HSEsol predicts that MoCu2 (I4/mmm) (remark: without LO-TO splitting) has a highest zone-center phonon of 234 cm-1.